[r²SCAN+rVV10] AgInTe2(110) (I-42d)/CdZnTe2(100) (P-4m2) [zincblende (110)] (remark: not checked against measurements): ΔEv (AgInTe2 relative to CdZnTe2) = 0.22 eV, ΔEc (AgInTe2 relative to CdZnTe2) = -0.51 eV
[r²SCAN+rVV10 with HSE06 band edges] I-42m Cu2WS4(001) on Pna21 MgGeN2(010): ΔEv (Cu2WS4 relative to MgGeN2) = -0.29 eV, ΔEc (Cu2WS4 relative to MgGeN2) = -2.15 eV